Relaxed structures from a DFT study of the reaction Si-O + H2 → Si-H + H-O of one molecule with one Si-O bond in densified amorphous SiO2

They can include metastable forms, forms that only their symmetry keeps from distorting, and reference structures, such as a clean host or a free molecule. Many lattices were held, and may come from another functional. Learned potentials proposed many of the starting structures, and made any amorphous part.

A cell of the film with the gas or its products, at a minimum along the reaction's path (2 H, 80 O and 40 Si atoms), relaxed in r2SCAN+rVV10:
122
Lattice="11.6234 0.0906 0.259 0.0904 11.5433 0.0613 0.2577 0.0602 11.6599" pbc="T T T"
Si 0.638 8.647 0.197
O 11.182 9.951 0.343
O 5.447 3.902 0.686
O 4.108 6.871 0.852
O 1.015 3.202 1.044
O 9.609 5.787 1.091
O 8.307 1.216 1.154
Si 3.574 0.469 1.323
O 6.8 9.131 1.356
O 4.817 1.5 1.492
O 0.556 7.701 1.491
Si 4.847 3.064 1.936
O 4.068 10.57 1.943
O 2.286 1.089 2.1
O 9.571 3.312 2.247
Si 1.888 2.657 2.29
O 3.31 3.47 2.309
Si 9.295 4.917 2.429
Si 9.079 1.791 2.457
Si 4.175 6.861 2.487
O 9.094 9.752 2.507
O 10.262 0.664 2.674
O 7.729 5.122 2.753
Si 7.47 9.567 2.764
O 2.632 6.525 2.881
Si 1.424 7.612 2.866
O 2.056 9.092 3.013
O 5.256 5.866 3.141
O 4.512 8.335 3.116
Si 3.556 9.65 3.149
O 5.785 3.361 3.227
Si 10.042 10.741 3.399
O 6.894 10.969 3.435
O 0.985 2.772 3.627
Si 6.41 4.819 3.626
O 10.224 5.5 3.606
O 8.07 1.714 3.758
O 7.146 8.424 3.876
O 0.468 7.166 4.046
O 11.343 10.124 4.101
O 3.553 10.623 4.435
Si 7.666 0.303 4.475
O 9.128 11.025 4.701
Si 10.847 6.392 4.792
O 0.598 0.534 5.075
Si 1.185 2.027 5.059
O 6.873 4.873 5.173
O 2.764 1.988 5.301
O 9.801 7.49 5.354
Si 6.507 8.523 5.357
Si 11.774 10.661 5.585
O 5.592 9.803 5.657
O 5.664 7.21 5.792
Si 4.335 10.783 5.832
O 9.784 3.436 5.856
O 1.184 9.476 5.858
O 7.202 0.379 5.998
O 11.346 5.451 6.005
O 4.755 0.737 6.073
H 9.32 2.638 6.131
O 3.275 8.06 6.164
O 0.611 2.899 6.286
O 7.72 8.662 6.406
Si 3.823 1.982 6.497
O 4.592 3.407 6.512
Si 11.027 4.043 6.715
Si 7.399 4.929 6.72
Si 8.941 7.652 6.706
O 10.674 10.713 6.76
Si 4.506 7.338 6.925
Si 2.332 9.137 6.897
O 3.301 10.438 7.047
H 7.949 3.661 7.141
O 8.419 6.16 7.064
O 3.814 5.922 7.284
Si 4.646 4.591 7.629
Si 7.229 11.613 7.649
O 6.146 5.15 7.728
O 9.74 8.453 7.869
O 3.197 1.723 7.985
Si 9.952 10.07 8.043
O 6.893 1.583 8.143
O 5.073 8.196 8.197
O 6.04 10.666 8.232
O 8.591 10.936 8.21
O 10.811 4.267 8.304
O 1.802 8.551 8.3
O 0.866 6.088 8.692
O 4.019 3.972 8.971
Si 5.392 9.488 9.154
Si 3.646 2.444 9.373
Si 1.628 7.346 9.367
O 10.863 10.224 9.355
Si 11.32 5.194 9.534
Si 6.568 2.027 9.663
O 3.976 10.019 9.743
O 6.806 3.591 9.935
O 4.993 1.741 9.953
O 3.087 7.073 10.037
O 10.028 5.956 10.139
O 1.412 11.161 10.086
O 2.463 2.588 10.449
O 0.399 4.234 10.45
O 6.437 9.114 10.368
O 7.605 1.182 10.524
O 5.258 5.704 10.488
O 0.631 7.786 10.558
Si 2.823 10.586 10.724
Si 11.443 10.964 10.66
O 10.329 0.662 10.918
Si 6.372 4.678 11.05
Si 1.728 3.802 11.25
Si 3.858 6.178 11.152
O 8.633 7.866 11.331
Si 8.763 0.514 11.4
O 7.713 5.455 11.412
Si 9.078 6.305 11.402
O 8.535 10.477 11.372
O 3.41 0.262 11.458
O 2.799 4.996 11.492
Si 7.637 9.14 11.484
O 2.377 9.379 11.727

A cell of the film after the reaction (2 H, 80 O and 40 Si atoms), relaxed in r2SCAN+rVV10:
122
Lattice="11.6234 0.0906 0.259 0.0904 11.5433 0.0613 0.2577 0.0602 11.6599" pbc="T T T"
Si 0.635 8.651 0.202
O 11.178 9.955 0.348
O 5.443 3.905 0.681
O 4.114 6.872 0.846
O 1.021 3.202 1.042
O 8.303 1.227 1.148
O 9.611 5.789 1.086
Si 3.57 0.47 1.327
O 6.802 9.125 1.362
O 4.815 1.501 1.488
O 0.55 7.709 1.498
Si 4.847 3.064 1.931
O 4.064 10.57 1.945
O 2.285 1.091 2.107
O 9.571 3.315 2.249
Si 1.89 2.66 2.291
O 3.312 3.473 2.31
Si 9.291 4.92 2.423
Si 9.077 1.794 2.453
Si 4.174 6.863 2.481
O 9.098 9.746 2.512
O 10.26 0.665 2.66
O 7.722 5.126 2.735
Si 7.474 9.562 2.769
O 2.631 6.527 2.872
Si 1.422 7.613 2.871
O 2.057 9.091 3.025
O 5.252 5.866 3.138
O 4.512 8.335 3.114
O 5.787 3.36 3.219
Si 3.557 9.65 3.154
Si 10.047 10.743 3.393
O 6.901 10.964 3.439
O 0.987 2.783 3.628
Si 6.409 4.82 3.614
O 10.206 5.507 3.611
O 8.068 1.713 3.753
O 7.15 8.418 3.88
O 0.469 7.156 4.05
O 11.35 10.134 4.1
O 3.561 10.624 4.44
Si 7.672 0.303 4.475
O 9.138 11.034 4.697
Si 10.838 6.395 4.795
O 0.54 0.565 5.092
Si 1.184 2.035 5.058
O 6.88 4.874 5.158
O 2.764 1.927 5.279
O 9.804 7.501 5.362
Si 6.509 8.521 5.36
Si 11.76 10.674 5.591
O 5.598 9.803 5.658
O 5.662 7.21 5.797
Si 4.345 10.787 5.835
O 9.829 3.373 5.877
O 1.194 9.51 5.861
O 7.213 0.372 6
O 11.321 5.45 6.01
O 4.77 0.74 6.08
H 9.36 2.589 6.181
O 3.271 8.067 6.168
O 0.677 2.943 6.291
O 7.719 8.66 6.412
Si 3.813 1.973 6.484
O 4.554 3.414 6.483
Si 11.049 4.036 6.726
Si 7.401 4.921 6.706
Si 8.938 7.649 6.713
O 10.659 10.691 6.763
Si 4.503 7.345 6.928
Si 2.335 9.151 6.901
H 7.97 3.657 7.112
O 8.415 6.155 7.058
O 3.315 10.443 7.054
O 3.814 5.929 7.289
Si 4.635 4.586 7.612
O 6.143 5.121 7.709
Si 7.23 11.611 7.651
O 9.729 8.442 7.887
O 3.187 1.72 7.973
O 6.897 1.584 8.14
Si 9.944 10.059 8.054
O 5.072 8.2 8.201
O 6.037 10.669 8.235
O 8.586 10.931 8.223
O 10.824 4.261 8.313
O 1.8 8.561 8.302
O 0.865 6.097 8.691
O 4.02 3.966 8.957
Si 5.39 9.493 9.159
Si 3.639 2.441 9.36
Si 1.628 7.354 9.368
O 10.86 10.218 9.361
Si 11.325 5.199 9.537
Si 6.561 2.022 9.66
O 3.974 10.023 9.749
O 4.984 1.734 9.94
O 6.803 3.585 9.934
O 3.087 7.077 10.037
O 10.028 5.96 10.134
O 1.407 11.162 10.089
O 2.457 2.591 10.438
O 6.434 9.118 10.373
O 7.588 1.168 10.524
O 0.402 4.248 10.458
O 5.26 5.705 10.478
O 0.632 7.79 10.562
Si 2.819 10.589 10.728
Si 11.438 10.965 10.663
O 10.322 0.663 10.914
Si 6.371 4.677 11.044
Si 3.863 6.179 11.146
Si 1.733 3.804 11.248
O 8.629 7.865 11.329
Si 8.756 0.514 11.4
O 7.715 5.451 11.404
Si 9.077 6.305 11.398
O 8.536 10.476 11.382
O 3.402 0.267 11.462
O 2.809 4.994 11.488
Si 7.635 9.139 11.489
O 2.373 9.383 11.733
